With PBEsol ΔSCF on r2SCAN geometries, we obtain for C on O's site next to Sr on Zr's site in monoclinic ZrO2 [P21/c] (charge 0, on the O site with 3 Zr at 2.05 to 2.16 Å, atom: Sr with 6 O at 2.29 to 2.56 Å and 1 C at 2.76 Å, part of the defect) (remark: such values missed their lab check, which had only other elements) a Sr 3d core-level binding energy shift relative to substitutional Sr on the Zr site in charge state -2 of 1.04 eV.